Calculated properties

compound, symmetry, method, result
TiV6Cr2 intermetallic, C2/m, r2SCAN + SOC, magnetocrystalline anisotropy constant 0.016 MJ/m³; anisotropy energy E_ani 0.0030 meV per magnetic atom
Ca3 O3 S4 V2, P63, r2SCAN + SOC, magnetocrystalline anisotropy constant 0.11 MJ/m³; anisotropy energy E_ani 0.14 meV per magnetic atom
CaLaNi10 intermetallic, Pmmm, r2SCAN + SOC, magnetocrystalline anisotropy constant 0.56 MJ/m³; anisotropy energy E_ani 0.057 meV per magnetic atom; magnetocrystalline anisotropy field μ₀H_A 4.7 T; magnetic hardness parameter κ 2.81; theoretical maximum energy product 18 kJ/m³
FeNi5Pt6 intermetallic, Immm, r2SCAN + SOC, magnetocrystalline anisotropy constant 0.78 MJ/m³; anisotropy energy E_ani 0.13 meV per magnetic atom; magnetocrystalline anisotropy field μ₀H_A 2.6 T; magnetic hardness parameter κ 1.33; theoretical maximum energy product 110 kJ/m³
vanadium cobalt phosphide (VCoP), Pnma, r2SCAN + SOC, magnetocrystalline anisotropy constant 0.045 MJ/m³; anisotropy energy E_ani 0.0095 meV per magnetic atom
Ni14GaSn intermetallic, P4/mmm, r2SCAN + SOC, magnetocrystalline anisotropy constant 0.22 MJ/m³; anisotropy energy E_ani 0.020 meV per magnetic atom; magnetocrystalline anisotropy field μ₀H_A 1.0 T; magnetic hardness parameter κ 0.98; theoretical maximum energy product 57 kJ/m³
ScFePt6 intermetallic, P4/mmm, r2SCAN + SOC, magnetocrystalline anisotropy constant -2.74 MJ/m³; anisotropy energy E_ani -2.1 meV per magnetic atom
NiRh9Pt2 intermetallic, P4/mmm, r2SCAN + SOC, magnetocrystalline anisotropy constant -0.16 MJ/m³; anisotropy energy E_ani -0.081 meV per magnetic atom
Y2FeCu intermetallic, Amm2, r2SCAN + SOC, magnetocrystalline anisotropy constant 0.068 MJ/m³; anisotropy energy E_ani 0.037 meV per magnetic atom
Ti4CrCo10Ge5, R-3m, r2SCAN + SOC, magnetocrystalline anisotropy constant 0.011 MJ/m³; anisotropy energy E_ani 0.0015 meV per magnetic atom
O3-sodium titanium disulfide, -, r2SCAN + SOC, magnetocrystalline anisotropy constant -0.027 MJ/m³; anisotropy energy E_ani -0.012 meV per magnetic atom
Ag1 Fe1 O6 Se2, Pna21, r2SCAN + SOC, magnetocrystalline anisotropy constant 0.031 MJ/m³; anisotropy energy E_ani 0.028 meV per magnetic atom
CoNiCu intermetallic, P4/nmm, r2SCAN + SOC, magnetocrystalline anisotropy constant -0.57 MJ/m³; anisotropy energy E_ani -0.058 meV per magnetic atom
strontium manganese oxide (Sr4Mn2O7), P21/c, r2SCAN + SOC, magnetocrystalline anisotropy constant 0.13 MJ/m³; anisotropy energy E_ani 0.072 meV per magnetic atom
Ti4Fe3Ni intermetallic, Pmmm, r2SCAN + SOC, magnetocrystalline anisotropy constant 0.064 MJ/m³; anisotropy energy E_ani 0.014 meV per magnetic atom
FePt5 intermetallic, Amm2, r2SCAN + SOC, magnetocrystalline anisotropy constant 4.69 MJ/m³; anisotropy energy E_ani 2.6 meV per magnetic atom; magnetocrystalline anisotropy field μ₀H_A 17 T; magnetic hardness parameter κ 3.57; theoretical maximum energy product 92 kJ/m³
rhodium vanadium germanide (Rh2VGe), Pmmn, r2SCAN + SOC, magnetocrystalline anisotropy constant 0.23 MJ/m³; anisotropy energy E_ani 0.077 meV per magnetic atom
MgNiIr4Ga2 intermetallic, P4/mmm, r2SCAN + SOC, magnetocrystalline anisotropy constant -4.14 MJ/m³; anisotropy energy E_ani -2.8 meV per magnetic atom
Sc5Co4Pt intermetallic, P4/mmm, r2SCAN + SOC, magnetocrystalline anisotropy constant -0.11 MJ/m³; anisotropy energy E_ani -0.027 meV per magnetic atom
gadolinium copper indium oxide (GdCu2InO4), P-3m1, r2SCAN + SOC, magnetocrystalline anisotropy constant 0.19 MJ/m³; anisotropy energy E_ani 0.14 meV per magnetic atom
Zr3Co8Ni intermetallic, R3m, r2SCAN + SOC, magnetocrystalline anisotropy constant 0.15 MJ/m³; anisotropy energy E_ani 0.018 meV per magnetic atom; magnetocrystalline anisotropy field μ₀H_A 0.48 T; magnetic hardness parameter κ 0.57; theoretical maximum energy product 113 kJ/m³
As3 Ni4 S4 Se1, R3, r2SCAN + SOC, magnetocrystalline anisotropy constant 0.042 MJ/m³; anisotropy energy E_ani 0.016 meV per magnetic atom
LaMnFeSi2, I-4m2, r2SCAN + SOC, magnetocrystalline anisotropy constant 0.0080 MJ/m³; anisotropy energy E_ani 0.0022 meV per magnetic atom
C8H16HgMnN12S8, I-4, r2SCAN + SOC, magnetocrystalline anisotropy constant 0.010 MJ/m³; anisotropy energy E_ani 0.038 meV per magnetic atom